Computed values

r2SCAN on HSE06 geometries run on rutile O2Ti [P4_2/mnm], Mn-for-Ti substitution, charge 0, spin 3/2, about D2h symmetry, nucleus: Ti with 6 O at 1.92 to 2.00 Å, 3.56 Å from the atom with the most spin, mean of 4 alike (remark: hardly checked against measurements for such a metal; in a test radical the isotropic part was over 25% off the all-electron value) finished: A_iso(⁴⁷Ti) = -0.47 MHz, ⁴⁷Ti anisotropic hyperfine coupling b (A∥ = a + 2b) = -0.13 MHz
DD-PBE0 on HSE06 geometries run on tetragonal O3SrTi [I4/mcm], Tc-for-Ti substitution, charge +2, spin 1/2, about C1 symmetry, nucleus: Ti with 6 O at 1.89 to 2.01 Å, 3.94 Å from the atom with the most spin (remark: hardly checked against measurements for such a metal; some of the distortion may be the host's own) finished: A_iso(⁴⁷Ti) = 0.89 MHz, ⁴⁷Ti anisotropic hyperfine coupling b (A∥ = a + 2b) = 0.10 MHz
DFT-HSE06 run on HfO2 [Pca21], Ti on Hf's site, charge -2, spin 1, about C1 symmetry, nucleus: Ti with 7 O at 2.15 to 2.40 Å, part of the defect and with the most spin (remark: transition-metal guests' couplings missed their lab check; much of the isotropic part may be the PAW potential's error; the electron may be partly the host's own; the orbital term is left out, and may be large) finished: A_iso(⁴⁷Ti) = 42.0 MHz